[HSE] c-silicon, In at a substitutional site next to Te at a substitutional site, charge 0, spin 1/2, about C3v symmetry (remark: the cell is far too small for this state): total spin-up minus spin-down population of the In atoms = 0.01 electrons, total spin-up minus spin-down population of the Si atoms = 0.96 electrons, total spin-up minus spin-down population of the Te atoms = 0.02 electrons